DFT results

Within SevenNet-l3i5+D3(BJ) (machine-learned potential), ScLaBiFeO6 (R3) is found to have an elastic constant C44 of 60.29 GPa, a Poisson's ratio (Hill average) of 0.176, a longitudinal speed of sound in a polycrystal of 4.665 km/s, a transverse speed of sound in a polycrystal of 2.926 km/s and an elastic Debye temperature of 409.1 K.
Ru3Ir (Imm2) (biaxially strained by -1.6% in the (100) plane) was studied in DFT-LDA, where its density of states within about 0.2 eV of the Fermi level equals 0.754 states/eV per atom and its mean Fermi velocity equals 6.298 10⁵ m/s.